Calculated properties

gaseous TeI3, name: tellurium triiodide
functional: binary-encounter-Bethe (BEB) theory on G0W0 levels//ωB97X-D3(BJ)
remark: not checked against measurements
10 eV total electron ionisation (EI) cross-section: 0.712 Å²
12 eV total electron ionisation (EI) cross-section: 3.49 Å²
15 eV total electron ionisation (EI) cross-section: 8.14 Å²
20 eV total electron ionisation (EI) cross-section: 13.8 Å²
30 eV total electron ionisation (EI) cross-section: 20.0 Å²
50 eV total electron ionisation (EI) cross-section: 22.8 Å²

gaseous Y(OH)(OiPr)2, name: hydroxodiisopropoxoyttrium
functional: binary-encounter-Bethe (BEB) theory on Hartree-Fock orbitals with an ωB97M-V threshold
remark: not checked against measurements
10 eV total electron ionisation (EI) cross-section: 0.163 Å²
12 eV total electron ionisation (EI) cross-section: 0.780 Å²
15 eV total electron ionisation (EI) cross-section: 2.76 Å²
20 eV total electron ionisation (EI) cross-section: 7.97 Å²
30 eV total electron ionisation (EI) cross-section: 15.9 Å²
50 eV total electron ionisation (EI) cross-section: 23.0 Å²